crystal; system; theory; remark; ionisation energy (vertical) [eV]; IP_ad [eV]; vertical EA [eV]; adiabatic electron affinity [eV]; vertical electron detachment energy of the anion [eV]
gaseous RuOCl3; name: trichlorooxoruthenium; r²SCAN-D4//ωB97X-D3(BJ); not checked against measurements; 9.48; 9.33; 3.05; 3.44; 3.55